| Compound | Case | Functional | Remark | Result |
|---|---|---|---|---|
| reaction CO* → C* + O* on Al-terminated θ-CuAl2(001) precovered with 10.9 O per nm² | A = 1.46 nm² | rev-vdW-DF2 | the layer has a lower arrangement that the search missed; the saddle has no imaginary mode on a rigid slab; the surface itself rearranges; the layer rearranges into a higher form than its reference, and a lower one may exist; may include a further rebuilding of the surface; the saddle is mainly another motion than the bond's breaking | C-O distance in the transition state (breaking bond) 1.43 Å; net Bader charge on the adsorbate in the transition state -2.45 e; zero-point correction to the forward barrier -0.02 eV |
| CH3O(ads) → CH3(ads) + O(ads) on Si-terminated IrSi(011) (axes b < a < c) | - | rev-vdW-DF2 | - | C-O distance in the transition state (breaking bond) 2.04 Å; magnitude of the transition state's imaginary frequency (rigid slab) 502 cm-1; net Bader charge on the adsorbate in the transition state -1.08 e; zero-point correction to the forward barrier -0.12 eV |
| the reaction COH* → OH* + C* on Si-terminated C54-TiSi2(111) | - | rev-vdW-DF2 | - | C-O distance in the transition state (breaking bond) 1.72 Å; magnitude of the transition state's imaginary frequency (rigid slab) 306 cm-1; net Bader charge on the adsorbate in the transition state -2.17 e; zero-point correction to the forward barrier -0.02 eV |
| surface reaction CH2CHCH2O_ads → CH2CHCH2_ads + O_ads on single-crystal Cu(111) | - | rev-vdW-DF2 | - | C-O distance in the transition state (breaking bond) 2.19 Å; magnitude of the transition state's imaginary frequency (rigid slab) 179 cm-1; net Bader charge on the adsorbate in the transition state -0.87 e; zero-point correction to the forward barrier -0.08 eV |
| reaction HCOOH* → HCO* + OH* on Ru(0001) precovered with 1.3 (EtCp) per nm² | A = 1.59 nm² | rev-vdW-DF2 | - | C-O distance in the transition state (breaking bond) 1.94 Å; magnitude of the transition state's imaginary frequency (rigid slab) 276 cm-1; net Bader charge on the adsorbate in the transition state -0.80 e; zero-point correction to the forward barrier -0.04 eV |
| surface reaction CC(O)CO_ads → CC(C)O_ads + O_ads on single-crystal Mo(111) | - | rev-vdW-DF2 | - | C-O distance in the transition state (breaking bond) 1.91 Å; magnitude of the transition state's imaginary frequency (rigid slab) 416 cm-1; net Bader charge on the adsorbate in the transition state -2.90 e; zero-point correction to the forward barrier -0.05 eV |
| surface reaction HCHO_ads → CH2_ads + O_ads on single-crystal Pt(111) | - | rev-vdW-DF2 | - | C-O distance in the transition state (breaking bond) 2.24 Å; magnitude of the transition state's imaginary frequency (rigid slab) 356 cm-1; net Bader charge on the adsorbate in the transition state -0.53 e; zero-point correction to the forward barrier -0.09 eV |
| dissociation of adsorbed HCHO into adsorbed CH2 and O on Mo/Si-terminated tetragonal MoSi2(110) | - | rev-vdW-DF2 | - | C-O distance in the transition state (breaking bond) 1.95 Å; magnitude of the transition state's imaginary frequency (rigid slab) 419 cm-1; net Bader charge on the adsorbate in the transition state -1.48 e; zero-point correction to the forward barrier -0.06 eV |
| dissociation step *CHOH → *CH + *OH on the (111) facet of Ir | - | rev-vdW-DF2 | - | C-O distance in the transition state (breaking bond) 2.06 Å; magnitude of the transition state's imaginary frequency (rigid slab) 341 cm-1; net Bader charge on the adsorbate in the transition state -0.47 e; zero-point correction to the forward barrier -0.08 eV |
| surface reaction CHOH(a) → CH(a) + OH(a) on Si-terminated MnP-structured RhSi(011) (axes b < a < c) | - | rev-vdW-DF2 | - | C-O distance in the transition state (breaking bond) 1.95 Å; magnitude of the transition state's imaginary frequency (rigid slab) 324 cm-1; net Bader charge on the adsorbate in the transition state -1.23 e; zero-point correction to the forward barrier -0.07 eV |
| reaction CO* → C* + O* on Si-terminated PtSi(011) (axes b < a < c) | - | rev-vdW-DF2 | the surface itself rearranges; a much lower path may exist | C-O distance in the transition state (breaking bond) 2.20 Å; magnitude of the transition state's imaginary frequency (rigid slab) 335 cm-1; net Bader charge on the adsorbate in the transition state -2.07 e; zero-point correction to the forward barrier -0.05 eV |
| reaction CH3OH* → CH3* + OH* on Ru/Si-terminated CsCl-type RuSi(110) | - | rev-vdW-DF2 | - | C-O distance in the transition state (breaking bond) 2.30 Å; magnitude of the transition state's imaginary frequency (rigid slab) 222 cm-1; net Bader charge on the adsorbate in the transition state -0.58 e; zero-point correction to the forward barrier -0.19 eV |